First-principles data

Compound; Space group; Theory; Remark; Result
CdLiLaAs₂; P3m1; DFT-r2SCAN; -; calculated minimum direct band gap 1.386 eV
SnCa₂GeO₆; I4/m; rigid-ion Morse (force field); without LO-TO splitting; highest-frequency Γ mode without LO–TO splitting 926 cm⁻¹
Al₈NAs₄Sb₃; R3m; DFT-PBEsol; -; formation energy from the elements -0.21 eV/atom
Ta8Ru3In; P4/mmm; BEEF-vdW; -; average DOS within approximately ±0.4 eV of the Fermi level 0.911 states/eV per atom